DFT results

* SnSbAs (#44): r2SCAN+rVV10 CIE 1976 lightness 88, a* value 1, yellowness (b*) -1, CIE 1976 a,b chroma 2
* ScNb2B4 (Immm): r²SCAN CIE 1976 lightness 74, a* value 1, yellowness (b*) -1, CIE 1976 a,b chroma 2
* Pd<sub>3</sub>Au<sub>4</sub>Zn<sub>2</sub> (#71): r²SCAN CIE 1976 lightness 81, a* value 1, yellowness (b*) 6, CIE 1976 a,b chroma 6
* Y2Au4Ga3Ge (P-4m2): r²SCAN CIE 1976 lightness 79, a* value 2, yellowness (b*) 6, CIE 1976 a,b chroma 7
* Ti<sub>3</sub>NbC (#12): r²SCAN CIE 1976 lightness 78, a* value 1, yellowness (b*) 4, CIE 1976 a,b chroma 4
* Y<sub>2</sub>FeAuC (#123): r²SCAN CIE 1976 lightness 76, a* value -2, yellowness (b*) 3, CIE 1976 a,b chroma 3
* PdAu<sub>2</sub> (#12): r²SCAN CIE 1976 lightness 80, a* value 1, yellowness (b*) 4, CIE 1976 a,b chroma 4
* V<sub>2</sub>S (#129): r2SCAN+rVV10 CIE 1976 lightness 76, a* value -1, yellowness (b*) 2, CIE 1976 a,b chroma 2
* NbPd<sub>6</sub>Zn (#123): r²SCAN CIE 1976 lightness 84, a* value -2, yellowness (b*) 0.00, CIE 1976 a,b chroma 2
* Zr<sub>3</sub>RhIr<sub>2</sub> (#71): r²SCAN CIE 1976 lightness 77, a* value 4, yellowness (b*) 3, CIE 1976 a,b chroma 5
* Ba<sub>4</sub>PI<sub>3</sub> (#65): r2SCAN+rVV10 CIE 1976 lightness 38, a* value -14, yellowness (b*) -9, CIE 1976 a,b chroma 17
* YMg<sub>2</sub>Cu<sub>2</sub> (#139): r²SCAN CIE 1976 lightness 84, a* value 0.00, yellowness (b*) 7, CIE 1976 a,b chroma 7
* Pd5AuH4 (C2/m): r²SCAN CIE 1976 lightness 81, a* value -1, yellowness (b*) 5, CIE 1976 a,b chroma 5
* Ti<sub>6</sub>MnSe<sub>2</sub> (#189): r²SCAN CIE 1976 lightness 79, a* value 3, yellowness (b*) 5, CIE 1976 a,b chroma 6
* MgNi<sub>7</sub>P<sub>2</sub> (#139): r²SCAN CIE 1976 lightness 81, a* value 1, yellowness (b*) 4, CIE 1976 a,b chroma 4
* Hf2ZrCu4Ge4 (Immm): r²SCAN CIE 1976 lightness 76, a* value -1, yellowness (b*) -2, CIE 1976 a,b chroma 2
* CaMgAu2Ga2 (P-3m1): r²SCAN CIE 1976 lightness 81, a* value 8, yellowness (b*) 12, CIE 1976 a,b chroma 14
* Ca4PtAg (P4/mmm): r²SCAN CIE 1976 lightness 90, a* value -6, yellowness (b*) 6, CIE 1976 a,b chroma 8
* Ag<sub>2</sub>Au<sub>2</sub>Zn<sub>5</sub> (#12): r²SCAN CIE 1976 lightness 89, a* value 2, yellowness (b*) 2, CIE 1976 a,b chroma 3
* Ca<sub>4</sub>PdAu (#123): r²SCAN CIE 1976 lightness 90, a* value -6, yellowness (b*) 7, CIE 1976 a,b chroma 9
* Y<sub>3</sub>Al<sub>4</sub>Ge<sub>2</sub> (#12): r²SCAN CIE 1976 lightness 79, a* value 1, yellowness (b*) 5, CIE 1976 a,b chroma 6
* Mg2IrAg (Fm-3m): r²SCAN CIE 1976 lightness 85, a* value 1, yellowness (b*) 10, CIE 1976 a,b chroma 10
* SnSiP<sub>3</sub> (#62): r²SCAN CIE 1976 lightness 71, a* value 6, yellowness (b*) 0.00, CIE 1976 a,b chroma 6
* NiPtSi2 (P4mm): r²SCAN CIE 1976 lightness 77, a* value -2, yellowness (b*) 1, CIE 1976 a,b chroma 2
* Y<sub>4</sub>HfN<sub>5</sub> (#79): r²SCAN CIE 1976 lightness 42, a* value -7, yellowness (b*) -21, CIE 1976 a,b chroma 23
* Y<sub>8</sub>As<sub>3</sub>Te<sub>4</sub>Se (#166): r2SCAN+rVV10 CIE 1976 lightness 54, a* value -1, yellowness (b*) -5, CIE 1976 a,b chroma 5
* Li8CdTl3 (Cm): r²SCAN CIE 1976 lightness 78, a* value 7, yellowness (b*) 10, CIE 1976 a,b chroma 12
* Y2MgIn3 (Fmmm): r²SCAN CIE 1976 lightness 79, a* value -2, yellowness (b*) 2, CIE 1976 a,b chroma 3
* CaZn<sub>8</sub> (#139): r²SCAN CIE 1976 lightness 92, a* value 2, yellowness (b*) 2, CIE 1976 a,b chroma 3
* Li<sub>4</sub>Pd<sub>2</sub>TlGe (#115): r²SCAN CIE 1976 lightness 90, a* value -4, yellowness (b*) 28, CIE 1976 a,b chroma 28
* La<sub>4</sub>As<sub>2</sub>PSe (#10): r2SCAN+rVV10 CIE 1976 lightness 62, a* value 0.00, yellowness (b*) 1, CIE 1976 a,b chroma 1
* Zr<sub>4</sub>AuZn<sub>5</sub> (#12): r²SCAN CIE 1976 lightness 74, a* value 4, yellowness (b*) 3, CIE 1976 a,b chroma 5